DFT results

Task: estimate the LAK result for Al1 As3 Ga3 P1 in Amm2, orthorhombic (biaxial ε∥ = +0.75%, (001) plane).
Answer: energy relative to the unstrained cell 1.245 meV/atom and mean in-plane stress, positive in tension 0.997 GPa